Calculated properties

At the DFT-HSE06 level, hcp yttrium trihydride (space group P6₃cm, No. 185) shows a high-frequency dielectric constant ε∞ of 6.46, a real part of the refractive index of 2.54, a birefringence of 0.064, a R (below Eg) of 0.189 and an electronic polarizability of 5.89 Å³ per formula unit.
At the r2SCAN and r2SCAN+rVV10 level, Ba3V2Se8 (space group R-3m) (remark: has imaginary modes) shows a high-frequency dielectric constant ε∞ of 7.81, a real part of the refractive index of 2.80, a birefringence of 0.247, a R (below Eg) of 0.224, an electronic polarizability of 63.1 Å³ per formula unit and a highest polar longitudinal optical phonon frequency of 427 cm⁻¹.
At the r2SCAN and HSE06 level, orthorhombic KAgNpS₃ (space group Cmcm, No. 63) shows a high-frequency dielectric constant ε∞ of 5.41, an ionic dielectric constant of 6.56, a real part of the refractive index of 2.33, a birefringence of 0.542, a R (below Eg) of 0.159 and an electronic polarizability of 21.5 Å³ per formula unit.
At the r2SCAN and r2SCAN+rVV10 level, orthorhombic KAuS (space group Cmcm, No. 63) shows a high-frequency dielectric constant ε∞ of 4.55, an ionic dielectric constant of 3.66, a real part of the refractive index of 2.13, a birefringence of 0.530, a R (below Eg) of 0.131 and an electronic polarizability of 10.2 Å³ per formula unit.
According to DFT-HSE06, hexagonal Zn₂WMoN₄ (space group P-6m2, No. 187) has a high-frequency dielectric constant ε∞ of 11.9, a real part of the refractive index of 3.44, a birefringence of 0.843, a R (below Eg) of 0.302 and an electronic polarizability of 14.7 Å³ per formula unit.
At the DFT-r2SCAN level, InS (space group I4/mmm) (remark: has imaginary modes) shows a high-frequency dielectric constant ε∞ of 11.3, a real part of the refractive index of 3.36, a birefringence of 0.280, a R (below Eg) of 0.293, an electronic polarizability of 8.26 Å³ per formula unit and a highest polar longitudinal optical phonon frequency of 299 cm⁻¹.
According to DFT-r2SCAN, alpha-samarium molybdate has a high-frequency dielectric constant ε∞ of 4.00, an ionic dielectric constant of 7.47, a real part of the refractive index of 2.00, a birefringence of 0.051, a R (below Eg) of 0.111 and an electronic polarizability of 28.4 Å³ per formula unit.
At the DFT-HSE06 level, Ba2CaIrO6 (space group Fm-3m) shows a high-frequency dielectric constant ε∞ of 4.88, a real part of the refractive index of 2.21, a birefringence of 0.000, a R (below Eg) of 0.142 and an electronic polarizability of 19.7 Å³ per formula unit.
At the DFT-r2SCAN level, cubic perovskite calcium titanate (remark: has imaginary modes) shows a high-frequency dielectric constant ε∞ of 5.58, a real part of the refractive index of 2.36, a birefringence of 0.000, a R (below Eg) of 0.164, an electronic polarizability of 8.25 Å³ per formula unit and a highest polar longitudinal optical phonon frequency of 844 cm⁻¹. Experimentally, CaTiO3 (Pnma) has an electronic permittivity of 6 (from n squared). Experimentally, CaTiO3 (perovskite, Pnma) has a refractive index of 2.34 (mean index) and a size of the birefringence of 0.017 (at 589 nm).
At the r2SCAN and HSE06 level, monoclinic Sr₂InRuO₆ (space group P2₁/c, No. 14) shows a high-frequency dielectric constant ε∞ of 5.04, an ionic dielectric constant of 14.9, a real part of the refractive index of 2.25, a birefringence of 0.010, a R (below Eg) of 0.147 and an electronic polarizability of 17.9 Å³ per formula unit.
At the DFT-HSE06 level, orthorhombic Cu₄ZnFeGe₂S₈ (space group Amm2, No. 38) shows a high-frequency dielectric constant ε∞ of 6.94, a real part of the refractive index of 2.63, a birefringence of 0.077, a R (below Eg) of 0.202 and an electronic polarizability of 46.8 Å³ per formula unit.
At the DFT-HSE06 level, vacancy-ordered double perovskite Rb2PdCl6 (space group Fm-3m) shows a high-frequency dielectric constant ε∞ of 3.46, a real part of the refractive index of 1.86, a birefringence of 0.000, a R (below Eg) of 0.091 and an electronic polarizability of 25.2 Å³ per formula unit.
According to DFT-HSE06, trigonal SrAgAlF₆ (space group P-31c, No. 163) has a high-frequency dielectric constant ε∞ of 2.09, a real part of the refractive index of 1.45, a birefringence of 0.033, a R (below Eg) of 0.033 and an electronic polarizability of 8.38 Å³ per formula unit.
At the r2SCAN+U and HSE06 level, monoclinic SrMnN₂ (space group P2₁/c, No. 14) shows a high-frequency dielectric constant ε∞ of 9.43, an ionic dielectric constant of 10.7, a real part of the refractive index of 3.07, a birefringence of 1.019, a R (below Eg) of 0.259 and an electronic polarizability of 10.4 Å³ per formula unit.
According to DFT-r2SCAN, monoclinic CaScO(AsO₄) (space group C2/c, No. 15) has a high-frequency dielectric constant ε∞ of 3.44, an ionic dielectric constant of 11.6, a real part of the refractive index of 1.85, a birefringence of 0.129, a R (below Eg) of 0.089 and an electronic polarizability of 11.1 Å³ per formula unit.
At the DFT-r2SCAN level, monoclinic Na₃Ga(HPO₄)(PO₄)(OH) (space group C2/m, No. 12) shows a high-frequency dielectric constant ε∞ of 2.41, a real part of the refractive index of 1.55, a birefringence of 0.033, a R (below Eg) of 0.047, an electronic polarizability of 14.7 Å³ per formula unit and a highest polar longitudinal optical phonon frequency of 3761 cm⁻¹.
According to DFT-HSE06, monoclinic Ca₂Mn₃O₈ (space group C2/m, No. 12) has a high-frequency dielectric constant ε∞ of 4.87, a real part of the refractive index of 2.21, a birefringence of 0.468, a R (below Eg) of 0.141 and an electronic polarizability of 20.2 Å³ per formula unit.
According to DFT-HSE06, monoclinic TeSeO (space group P2₁/m, No. 11) has a high-frequency dielectric constant ε∞ of 9.29, a real part of the refractive index of 3.05, a birefringence of 1.329, a R (below Eg) of 0.256 and an electronic polarizability of 10.8 Å³ per formula unit.
At the DFT-HSE06 level, ilmenite-type CoMnO₃ shows a high-frequency dielectric constant ε∞ of 6.80, a real part of the refractive index of 2.61, a birefringence of 0.257, a R (below Eg) of 0.199 and an electronic polarizability of 7.63 Å³ per formula unit.
According to DFT-r2SCAN, Mg3Sn(CO3)4 (space group R32) (remark: has imaginary modes) has a high-frequency dielectric constant ε∞ of 3.09, a real part of the refractive index of 1.76, a birefringence of 0.205, a R (below Eg) of 0.076, an electronic polarizability of 20.5 Å³ per formula unit and a highest polar longitudinal optical phonon frequency of 1604 cm⁻¹.
At the DFT-r2SCAN level, orthorhombic arsenic pentoxide shows a high-frequency dielectric constant ε∞ of 3.38, an ionic dielectric constant of 5.54, a real part of the refractive index of 1.84, a birefringence of 0.050, a R (below Eg) of 0.087 and an electronic polarizability of 9.04 Å³ per formula unit.
According to DFT-HSE06, AgMgPO4 (space group I-4) has a high-frequency dielectric constant ε∞ of 2.53, a real part of the refractive index of 1.59, a birefringence of 0.004, a R (below Eg) of 0.052 and an electronic polarizability of 8.12 Å³ per formula unit.
According to r2SCAN+U and HSE06, tetragonal Cs₂V₅O₁₃ (space group I4mm, No. 107) has a high-frequency dielectric constant ε∞ of 3.28, an ionic dielectric constant of 3.18, a real part of the refractive index of 1.81, a birefringence of 0.145, a R (below Eg) of 0.083 and an electronic polarizability of 36.9 Å³ per formula unit.
According to DFT-HSE06, LaBiCu2O2S2 (space group P4mm) has a high-frequency dielectric constant ε∞ of 7.53, a real part of the refractive index of 2.74, a birefringence of 0.166, a R (below Eg) of 0.217 and an electronic polarizability of 21.6 Å³ per formula unit.
According to DFT-HSE06, Ba2WN3 (space group P-1) has a high-frequency dielectric constant ε∞ of 5.93, a real part of the refractive index of 2.43, a birefringence of 0.222, a R (below Eg) of 0.174 and an electronic polarizability of 17.6 Å³ per formula unit.
At the DFT-HSE06 level, Ca2Ta2O7 (space group Cmcm) shows a high-frequency dielectric constant ε∞ of 3.90, a real part of the refractive index of 1.98, a birefringence of 0.054, a R (below Eg) of 0.108 and an electronic polarizability of 17.3 Å³ per formula unit.
At the DFT-r2SCAN level, N-niobium pentoxide (remark: has imaginary modes) shows a high-frequency dielectric constant ε∞ of 4.88, a real part of the refractive index of 2.21, a birefringence of 0.128, a R (below Eg) of 0.142, an electronic polarizability of 13.3 Å³ per formula unit and a highest polar longitudinal optical phonon frequency of 1017 cm⁻¹. Experiment gives Nb2O5 (B, C2/c) a refractive index of 2.64 (at 632.8 nm).
According to DFT-HSE06, orthorhombic BaDyFe₂O₅ (space group Pmma, No. 51) has a high-frequency dielectric constant ε∞ of 4.76, a real part of the refractive index of 2.18, a birefringence of 0.108, a R (below Eg) of 0.138 and an electronic polarizability of 15.5 Å³ per formula unit.
At the DFT-HSE06 level, rhombohedral Sr₆YFe(BO₃)₆ (space group R-3, No. 148) shows a high-frequency dielectric constant ε∞ of 3.07, a real part of the refractive index of 1.75, a birefringence of 0.032, a R (below Eg) of 0.075 and an electronic polarizability of 38.5 Å³ per formula unit.
According to DFT-HSE06, orthorhombic UMoO₅ (space group Pcca, No. 54) has a high-frequency dielectric constant ε∞ of 5.23, a real part of the refractive index of 2.29, a birefringence of 0.158, a R (below Eg) of 0.153 and an electronic polarizability of 13.7 Å³ per formula unit.
At the DFT-r2SCAN level, tetragonal AgGa₅Se₄S₄ (space group P-42m, No. 111) shows a high-frequency dielectric constant ε∞ of 6.28, an ionic dielectric constant of 3.32, a real part of the refractive index of 2.51, a birefringence of 0.011, a R (below Eg) of 0.184 and an electronic polarizability of 50.1 Å³ per formula unit.
According to r2SCAN+U and HSE06, monoclinic Sr₆Co₅O₁₅ (space group C2, No. 5) has a high-frequency dielectric constant ε∞ of 4.80, an ionic dielectric constant of 16.4, a real part of the refractive index of 2.19, a birefringence of 0.544, a R (below Eg) of 0.139 and an electronic polarizability of 43.6 Å³ per formula unit.